r2SCAN+rVV10 with HSE06 band edges predicts that magnesium on the gallium site in Cu3Ga3Te4Se2 (C2) (4c site (0.04, 0.5, 0.79), most favorable growth conditions for this defect) has a formation energy with Fermi level at valence band top (charge 0) of 0.89 eV and a formation energy with Fermi level at valence band top (charge -1) of 0.92 eV.
r2SCAN+rVV10 with HSE06 band edges predicts that In vacancy in In8As7P (F-43m) (site 16e at 0.13 0.13 0.13, in the growth that favours it most) has a formation energy with Fermi level at valence band top (charge +1) of 2.12 eV, a formation energy with Fermi level at valence band top (charge 0) of 2.64 eV and a formation energy with Fermi level at valence band top (charge -3) of 4.37 eV.
r2SCAN+rVV10 with HSE06 band edges predicts that a bismuth-on-arsenic antisite defect in Ca6Bi2AsP (P21/c) (at the chemical potential limit most favorable to the defect) has a formation energy with Fermi level at valence band top (charge +2) of 0.73 eV, a formation energy with Fermi level at valence band top (charge +1) of 0.65 eV, a formation energy with Fermi level at valence band top (charge 0) of 0.77 eV, a formation energy with Fermi level at valence band top (charge -1) of 2.44 eV and a formation energy with Fermi level at valence band top (charge -2) of 4.35 eV.
r2SCAN with HSE06 band edges predicts that lithium on the silicon site in 3C-SiC (F-43m) (at the chemical potential limit most favorable to the defect) (remark: further charges may be stable) has a formation energy with Fermi level at valence band top (charge 0) of 5.04 eV, a formation energy with Fermi level at valence band top (charge -1) of 6.46 eV, a formation energy with Fermi level at valence band top (charge -2) of 8.35 eV and a formation energy with Fermi level at valence band top (charge -3) of 10.72 eV.
r2SCAN with HSE06 band edges predicts that a calcium-on-strontium antisite defect in Sr5CaAl2O8F2 (Fmm2) (defect on 8d at 0.17, 0, 0.34, under the growth conditions where it forms most easily) has a formation energy with Fermi level at valence band top (charge 0) of 0.07 eV.
r2SCAN with HSE06 band edges predicts that nickel on the zinc site in zincblende ZnSe (F-43m) (at the chemical potential limit most favorable to the defect) (remark: further charges may be stable) has a formation energy with Fermi level at valence band top (charge +1) of 0.19 eV, a formation energy with Fermi level at valence band top (charge 0) of 0.45 eV, a formation energy with Fermi level at valence band top (charge -1) of 2.28 eV and a formation energy with Fermi level at valence band top (charge -2) of 5.45 eV.
r2SCAN with HSE06 band edges gives chlorine on the oxygen site in Sr(OH)2 (Pnma) (4c site (0.37, 0.25, 0.87), most favorable growth conditions for this defect) a formation energy with Fermi level at valence band top (charge +1) of -1.74 eV and a formation energy with Fermi level at valence band top (charge -1) of 6.69 eV.
r2SCAN with HSE06 band edges gives terbium on the scandium site in ScGeSbO6 (P42nm) (at the chemical potential limit most favorable to the defect) a formation energy with Fermi level at valence band top (charge 0) of 1.34 eV.
r2SCAN with HSE06 band edges gives scandium on the beryllium site in BeCN2 (I-4m2) (atomic chemical potentials pinned by the products of host decomposition) a formation energy with Fermi level at valence band top (charge +1) of 0.07 eV, a formation energy with Fermi level at valence band top (charge 0) of 3.11 eV, a formation energy with Fermi level at valence band top (charge -1) of 6.55 eV, a formation energy with Fermi level at valence band top (charge -2) of 11.20 eV and a formation energy with Fermi level at valence band top (charge -3) of 14.26 eV.
r2SCAN with HSE06 band edges gives chlorine on the sulfur site in wurtzite ZnS (P63mc) (at the chemical potential limit most favorable to the defect) a formation energy with Fermi level at valence band top (charge +1) of -1.38 eV and a formation energy with Fermi level at valence band top (charge -1) of 5.10 eV.
r2SCAN with HSE06 band edges gives oxygen on the nitrogen site in InGa3N4 (P3m1) (1b: 1/3, 2/3, 0.92, μi fixed by equilibrium with the host's decomposition phases) a formation energy with Fermi level at valence band top (charge +1) of -1.43 eV and a formation energy with Fermi level at valence band top (charge 0) of 0.41 eV.
r2SCAN+rVV10 with HSE06 band edges gives Sn on In's site in CuPt-ordered In2AsP (R3m) (site 3a at 0 0 0, in the growth that favours it most) a formation energy with Fermi level at valence band top (charge +1) of -0.62 eV and a formation energy with Fermi level at valence band top (charge 0) of 0.21 eV.
r2SCAN+rVV10 with HSE06 band edges gives F on S's site in 1T-ZrS2 (P-3m1) (in the growth that favours it most) (remark: further charges may be stable) a formation energy with Fermi level at valence band top (charge +1) of -0.52 eV and a formation energy with Fermi level at valence band top (charge 0) of 1.14 eV.
r2SCAN+rVV10 with HSE06 band edges gives selenium on the sulfur site in Al4(P2S6)3 (C2) (4c site (0.08, 0.18, 0.23), most favorable growth conditions for this defect) (remark: further charges may be stable) a formation energy with Fermi level at valence band top (charge 0) of 0.02 eV.
r2SCAN with HSE06 band edges predicts that a magnesium vacancy in Mg2HgS3 (Fdd2) (8a site (0, 0, 0), most favorable growth conditions for the defect) (remark: further charges may be stable) has a formation energy with Fermi level at valence band top (charge +4) of -0.94 eV, a formation energy with Fermi level at valence band top (charge +3) of -0.30 eV, a formation energy with Fermi level at valence band top (charge +2) of 0.00 eV, a formation energy with Fermi level at valence band top (charge +1) of 1.25 eV, a formation energy with Fermi level at valence band top (charge 0) of 2.03 eV and a formation energy with Fermi level at valence band top (charge -2) of 4.94 eV.
r2SCAN with HSE06 band edges gives a zinc-on-arsenic antisite defect in SrZn2As2 (P-3m1) (at the chemical potential limit most favorable to the defect) a formation energy with Fermi level at valence band top (charge +3) of 2.07 eV, a formation energy with Fermi level at valence band top (charge +2) of 1.86 eV, a formation energy with Fermi level at valence band top (charge +1) of 1.89 eV, a formation energy with Fermi level at valence band top (charge 0) of 2.28 eV, a formation energy with Fermi level at valence band top (charge -1) of 2.88 eV and a formation energy with Fermi level at valence band top (charge -2) of 3.85 eV.